tetragonal CdO2Sn (space group P4mm) by HSE06@PBE -> calculated Eg (direct) 1.475 eV
tetragonal Br4IRb5 (space group P4/mmm), at a pressure of 1.5 GPa by DFT-PBE -> calculated Eg (direct) 3.721 eV